formula	space group	method	⟨d⟩ from the Ta site to its 6 NNs [angstrom]
monoclinic WTaS$_3$Se	Cm, No. 8	PBE+D3(BJ)	2.481
monoclinic RuTaO$_4$	P2$_1$/c, No. 14	DFT-PBEsol	2.017
monoclinic ZrNb$_2$TaN$_4$	Cm, No. 8	DFT-PBE	2.223
monoclinic ZrTa$_2$SnS$_8$	P2, No. 3	rev-vdW-DF2	2.475